Calculated properties

Formula  Space group  Functional  ΔH_f [eV atom⁻¹]
Rb4Ta3NbO12  No. 229  hybrid DFT (HSE06)  -2.63
Ti2ScN  No. 194  MACE-MPA-0 (machine-learned potential)  -0.93